DFT results

At the mBEEF level, a Ta atom occupying a Nb lattice site (TaNb) in tetragonal NbRh in No. 123 (1 in every 16 substituted) shows a density of states within about 0.4 eV of the Fermi energy of 0.833 states/eV per atom. According to optPBE-vdW, a neutral Ca vacancy (next to 12 Au and 4 Sn) in Ca3Au8Sn3 in P-1 (28-atom cell) has a density of states within about 0.4 eV of the Fermi energy of 0.388 states/eV per atom. According to PBEsol, a Pb atom occupying a vanadium lattice site (Pb<sub>V</sub>) in corundum-type O<sub>3</sub>V<sub>2</sub> in No. 167 (1 in every 16 substituted) (remark: doubtful) has a density of states within about 0.4 eV of the Fermi energy of 0.674 states/eV per atom, a spin polarization ratio near the Fermi energy of 35.45 % and a largest atomic spin magnetic moment of 1.338 Bohr magnetons. According to SG4, a neutral Hf-site vacancy (VHf) in tetragonal ordered Hf<sub>0.4</sub>Zr<sub>0.6</sub>N in No. 139 (50-atom host supercell) has a density of states within about 0.4 eV of the Fermi energy of 0.268 states/eV per atom.